Calculated properties

Within HISS+SOC, the (101) surface of Sc3Rh2Al (P4/mmm) (12.3 Å film) is found to have a vacuum work function of 3.4 eV.

The (100) surface of Y<sub>3</sub>PSb<sub>2</sub> (I4/mmm) (10.5-Å-thick slab) was studied in HLE17, where its vacuum work function equals 4.5 eV.

Within r²SCAN, the (100) surface of VGeSb (P4/nmm) (9.0-Å-thick slab) (remark: doubtful) is found to have a vacuum work function of 4.4 eV.

Within r²SCAN, the (10-10) surface of Al<sub>3</sub>Ga<sub>2</sub>IrSc<sub>3</sub> (P-62m) (17.2-Å-thick slab) is found to have a vacuum work function of 3.6 eV.

Within r²SCAN, the (001) surface of Sr2Ga3 (Cmcm) (6.5 Å film) is found to have a vacuum work function of 2.9 eV.

The (0001) surface of Fr<sub>3</sub>As (P6<sub>3</sub>/mmc) (22.7-Å-thick slab) was studied in r²SCAN (remark: doubtful), where its vacuum work function equals 1.6 eV.

Within r2SCAN+SOC, the (110) surface of SnCu<sub>2</sub>Sc<sub>2</sub> (Cmmm) (15.8-Å-thick slab) is found to have a vacuum work function of 3.3 eV.

Within GGA-PBEsol, a (100) film of Hf5In2 (about 13 Å thick ({211} on the underlying cubic axes), with Nb for the outermost Hf) is found to have a vacuum work function of 3.9 eV.